{"compound": "Y2Pd4InGe3", "space_group": "C222", "method": "r2SCAN meta-GGA", "a-axis lattice constant [Å]": 5.828, "b [Å]": 5.869, "length of lattice vector c [Å]": 11.05}